Calculated properties

Task: estimate the r2SCAN+SOC result for LuAgMo2O8 (P-3m1) (P = 10 GPa).
Answer: volume 14.4 Å3/atom

Q: What does PBEsol give for MnRh2Pb4 (P4/mmm) (remark: not the ground state)?
A: The volume is 21.1 Å3/atom.

Q: What does PBEsol give for In2GaP2As (Cm)?
A: The volume is 24.4 Å3/atom.

Task: estimate the PBEsol result for Mg2CuScS4 (I-42m).
Answer: bulk modulus B 67 GPa